{"compound": "Rh3Zn2", "space_group": "P4/mmm, tetragonal", "method": "r2SCAN", "shear modulus of elasticity [GPa]": 84.5, "Young modulus [GPa]": 224, "Poisson's ratio": 0.32, "density ρ [g/cm3]": 10.9, "bulk modulus B [GPa]": 210, "A_U": 1.6}
{"compound": "SrCuScSe3", "space_group": "Cmcm, orthorhombic", "method": "r2SCAN shifted to the HSE06 gap", "calculated offset of the absorption onset above the band gap [eV]": 0.35, "threshold energy for direct absorption of 10 per micrometer [eV]": 2.82, "direct contribution to the absorption coefficient at 589 nm [per μm]": 1.1, "ideal solar cell efficiency η (thickness L = 0.5 μm, direct absorption) [%]": 17.1}